Simulation summary

Compound; System; Theory; Remark; Adsorbate binding energy Eb (more negative = stronger binding) [eV]
amorphous SiO2 with 4.1 F per nm², with adsorbed SiCl4; coverage 0.69 × 10¹⁴ cm⁻², molecular state; r²SCAN+rVV10; "not checked against measurements; one small patch, and a learned potential made the glass; the surface is metastable, as it has a lower form"; -0.50